Computed values

[r²SCAN+rVV10] B-doped, O-deficient anatase TiO₂ (2 B_Ti + 1 V_O in 12 f.u.), most stable configuration found, fully relaxed cell, P1 symmetry, ideal anatase axes with a ≤ b (remark: this method missed its lab check): frequency of the a-polarised soft phonon = 281 cm^-1, frequency of the b-polarised soft phonon = 264 cm^-1, c-axis soft-mode frequency = 321 cm^-1, soft-mode share of the a-axis lattice permittivity = 0.12, soft-mode dielectric strength normalised to the sum over all polar phonons (E ∥ b) = 0.12, relative weight of the soft mode in the phonon part of the permittivity (E ∥ c) = 0.10
[r²SCAN + spin-orbit coupling] SrPd2P2 in I4/mmm, r2SCAN structure: Fermi velocity averaged over the Fermi surface = 6.80 ×10⁵ m/s
[HSE06 hybrid DFT] single Ti atom adsorbed on a suspended h-BN monolayer (remark: the electrons may not be bound; such values missed their lab check): (0/1-) charge transition level above the VBM = 5.90 eV, (0/-1) charge transition level relative to the vacuum level = -0.67 eV
[transition-state theory on optB88-vdW//r²SCAN+rVV10] clean Mo(110), bis(tert-butylimido)bis(dimethylamido)molybdenum adsorbed on a full inhibitor layer of aniline (bound by aniline → C6H6N* + ½ H2; 2.6 per nm²), less one molecule per cell,, supercell area of 1.54 nm² (remark: not checked against measurements; with estimated vibrations): molecular desorption activation energy from the local Arrhenius slope at 250 °C = 1.10 eV, base-10 logarithm of the rate constant for desorption of the intact molecule in s⁻¹ at 150 °C = 6.6, base-10 logarithm of the rate constant for desorption of the intact molecule in s⁻¹ at 250 °C = 9.1, base-10 logarithm of the rate constant for desorption of the intact molecule in s⁻¹ at 350 °C = 10.8
[ωB97X-D3(BJ)] gaseous AlH2(SiH3)⁻, doublet, anion of: dihydrido(silyl)aluminium: r(Al-H) (center to ligand) = 1.629 angstrom, distance between Al and Si = 2.470 angstrom, H–Al–H angle = 113 degrees, hydrogen–aluminum–silicon angle = 111 degrees
[r2SCAN meta-GGA] an extra H atom in amorphous TaN, in one cell, at the most stable site, with nearby atoms Ta 1.86, Ta 1.92, N 2.23 Å away, without zero-point energy (remark: not checked against measurements; a learned potential made the glass): incorporation energy per atom at the most stable site (H₂ gas reference) = -0.26 eV
[HSE06 on r²SCAN geometries] amorphous indium-gallium oxide (3:1 In:Ga), In atom (neighbours O at 2.12, 2.16, 2.19, 2.24, 2.25 and 2.27 Å; nearest metal Ga at 3.29 Å; 4.89 Å from the defect) at an O vacancy (charge +1; the missing O was bonded to 2 In and 2 Ga; nearest metals Ga at 1.8 Å, Ga at 2.2 Å, In at 2.5 Å, In at 2.6 Å and In at 3.6 Å) (remark: a learned potential made the glass; it may ionize in a larger cell; this form is never the stable one in HSE06): local s spin magnetization inside the PAW sphere = 0.004 electrons, p contribution to the atom's net spin in its projector augmented-wave (PAW) sphere = 0.002 electrons, d-projected spin population within the atomic PAW sphere = 0.001 electrons
[r²SCAN ΔSCF on r²SCAN+rVV10 geometries] (0001) surface of β-Si₃N₄ with NH₂ and NH coverages of 6.0 and 6.0 nm⁻², C atom (in C2H7GaN; bonded to 3 H and C) of the adsorbed product of the step N-GaEt2* + NH3 → N-GaEt(NH2)* + C2H6 (earlier: GaEt3 binds at N-H and loses Et as C2H6), at a coverage of 0.67/nm² (remark: its lab check passed, but had no case like this; the product may have lower forms): E_B(C 1s) (adsorbate-free surface E_vac = 0, calibrated to one experimental line) = 288.88 eV
[r2SCAN meta-GGA] diamond cubic Si in Fd-3m, B migration by the interstitial mechanism, path: the lowest for long-range travel, charge +1: E_mig = 0.74 eV
[r²SCAN molecular dynamics] initially bare Cu(111), after adding 9.1 Cl per nm², one impact of a neutral 25 eV Ar atom, incident along the normal, aimed at a point 0.1 Å from the middle of the widest gap between the top atoms, on a line that passes 0.09 Å from Cu 0.5 Å below the top and 1.39 Å from Cu 2.5 Å below the top, slab at 0 K, depths below the host's highest atom, negative above it (remark: one trajectory, not a mean): E_kin,slab(t = 1.2 fs) = 0.00 eV, E_kin,slab(t = 7.1 fs) = 0.00 eV, E_kin,slab(t = 13 fs) = 0.00 eV, E_kin,slab(t = 19 fs) = 0.01 eV, E_kin,slab(t = 25.5 fs) = 1.21 eV, E_kin,slab(t = 28.3 fs) = 6.92 eV
[LAK with a full core hole on r²SCAN geometries] a-InGaZnO (In:Ga:Zn = 1:1:4), mean spectrum of 8 random O atoms, pristine, quenched model 2, 1 eV broadening, energies calibrated against the measured ZnO peak (remark: not checked against measurements; a learned potential made the glass): σ_abs at the only O K-edge peak = 1.04 Mb
[PBE0-D3(BJ)//ωB97X-D3(BJ)] the gas-phase dissociative electron attachment e⁻ + SiH(NH2) → Si(NH2)⁻ + H (remark: not checked against measurements; a ground state's spin is unsure): thermochemical threshold at 0 K = 2.93 eV
[PBEsol ΔSCF on r²SCAN+rVV10 geometries] clean RuAl(110) surface, surface Ru atom (bonded to 6 Al and 4 Ru, and to 3 C and Ru of the adsorbate; 0.4 Å above the adsorbate-free surface's top heavy atom) beside reacted (benzene)(1,3-cyclohexadiene)ruthenium (split into C12H13Ru (on Al and Ru) and H (on Ru)), at a coverage of 1.00/nm² (remark: its lab check passed, but had no case like this; other products may be lower): Ru 3d5/2 relative binding energy (substrate line set to zero) = 0.65 eV
[scalar-relativistic PBE0] P–Au pair (neutral atoms, isolated), lowest-lying state found, measured from the free-atom dissociation limit (remark: not checked against measurements): interatomic potential energy U(r) at r = 2 Å = -2.112 eV
[rev-vdW-DF2] adsorbed CH₃O on β-phase Mo₂N(001) with a mixed Mo–N termination: shortest O-Mo distance (adsorbate O, surface Mo) = 1.95 angstrom, longest C-H bond length in the adsorbate = 1.13 angstrom, d(C–O) in the adsorbate = 1.39 angstrom
[r²SCAN + spin-orbit coupling + Boltzmann transport with a constant mean free path] tetragonal Mg₂Ir₅GaB₂ in No. 127, geometry optimized at the r²SCAN level (remark: not checked against measurements): three-axis-averaged transverse orbital Δρ/ρ(0) at Bℓ = 100 T nm (ℓ the mean free path) = 4.8 %, three-axis-averaged transverse orbital Δρ/ρ(0) at Bℓ = 1000 T nm (ℓ the mean free path) = 120 %, orbital magnetoresistance with field parallel to current (average of three axes, B times mean free path = 100 T nm) = 2.0 %, orbital magnetoresistance with field parallel to current (average of three axes, B times mean free path = 1000 T nm) = 42 %
[transition-state theory on rev-vdW-DF2//r²SCAN+rVV10] clean TiN(100) surface, bis(ethylcyclopentadienyl)ruthenium adsorbed on a full inhibitor layer of trichloro(propyl)silane (bound by Si(nPr)Cl3 → SiC3H7Cl2* + Cl*; 1.7 per nm²), supercell area of 1.78 nm² (remark: not checked against measurements; with estimated vibrations): molecular desorption activation energy from the local Arrhenius slope at 250 °C = 0.68 eV, base-10 logarithm of the rate constant for desorption of the intact molecule in s⁻¹ at 150 °C = 10.1, base-10 logarithm of the rate constant for desorption of the intact molecule in s⁻¹ at 250 °C = 11.7, base-10 logarithm of the rate constant for desorption of the intact molecule in s⁻¹ at 350 °C = 12.7
[scalar-relativistic LDA] C–Mn pair (neutral atoms, isolated), lowest-lying state found, measured from the free-atom dissociation limit (remark: not checked against measurements): interatomic potential energy U(r) at r = 1.4 Å = -5.071 eV
[ωB97M-V//ωB97X-D3(BJ)] gas-phase dissociative ionization e⁻ + Rh(Me-amd)(CO) → Rh(Me-amd)⁺ + CO + 2 e⁻, Me-amd: N,N'-dimethylacetamidinato (remark: not checked against measurements): thermochemical threshold at 0 K = 8.44 eV
[PW6B95-D3(BJ)//ωB97X-D3(BJ)] intermediate of the gas-phase reaction SiCl(CH3)3 + Si(NH2)4 → Si(CH3)3(NH2) + SiCl(NH2)3, singlet, whose only reacting bonds are the old Si-N and the new Si-N; second reactant: a molecular model of an amino group; surface modeled: silicon nitride (remark: not checked against measurements): relative enthalpy ΔH at 298 K (isolated reactants taken as zero) = 10.4 kJ mol⁻¹
[rev-vdW-DF2] Se vacancy filled by CO in a freestanding 2H-MoSe₂ monolayer: favored charge state with the Fermi energy at the gap centre = 0.00 e
[HSE06-D3(BJ)//r²SCAN+rVV10] α-AlF3(01-12) with one added AlF3 unit, reaction Al* + 3 F* + CO(g) → AlF3(CO)(g) at the added Al atom (originally bonded to 5 F), 1.92 nm² cell (remark: not checked against measurements): ΔE_rxn per atom removed (overall reaction) = 2.50 eV
[r²SCAN + spin-orbit coupling] Ca5Cu2Cd in I4/mcm, r2SCAN structure: product of bulk resistivity and electron mean free path for current along a, with constant mean free path = 19.6 ×10⁻¹⁶ Ω m², resistivity–mean free path product for transport along c, constant-λ approximation = 26.1 ×10⁻¹⁶ Ω m², ρλ product (constant mean free path, from the direction-averaged conductivity) = 21.4 ×10⁻¹⁶ Ω m²
[rev-vdW-DF2//r²SCAN+rVV10] F-adsorbed monolayer MoS₂ at a coverage of 1.4 F nm⁻², removal of one surface atom as SF2(g), cell area 1.40 nm² (remark: not checked against measurements; an upper bound): lowest-energy removal cost among the sites examined, any ligands taken off the surface = 1.73 eV